{"compound": "tetragonal Ta2Nb3", "space_group": "I4/mmm", "method": "DFT (r2SCAN)", "magnetic moment per atom [μB per atom]": 0.0}
{"compound": "rhombohedral Pb3(BO3)2", "space_group": "R-3", "method": "r2SCAN+rVV10", "magnetic moment per atom [μB per atom]": 0.0}
{"compound": "orthorhombic Sc3Se4", "space_group": "Cmmm", "method": "r2SCAN+rVV10", "magnetic moment per atom [μB per atom]": 0.0}
{"compound": "tetragonal Au2RhIn", "space_group": "P4/mmm", "method": "DFT (r2SCAN)", "magnetic moment per atom [μB per atom]": 0.0}